Calculated properties

Compound & System & Method & ΔZPE of reaction (separated reactants → separated products) [eV] \\
\hline
hydroxylated hexagonal La2O3(0001), with 10.0 OH per nm² & reaction O-TaCl4* + H2O → O-TaCl3(OH)* + HCl (co-reactant's ligand exchange; following O-H* + TaCl5 → O-TaCl4* + HCl; the grafted Ta is bonded to two O of the surface; one surface proton has also moved), 1.20 nm² cell & r²SCAN+rVV10 & -0.07 \\